First-principles data

Q: What does HSE06 hybrid DFT give for dangling bond on a silicon atom with two Si and one O nearest neighbors, in the vicinity of the HfSiO4/Si(001) interface (0.6 Å into the Si from interface 2, the lower (001) face of Si against HfSiO4, total charge +1, reaction: Si-H → bare Si + H in a nearby bond) (remark: one path at one site in one model; this method missed its lab check)?
A: The TS energy w.r.t. neutral passivated site + h⁺ at E_VBM(Si) is 2.28 eV.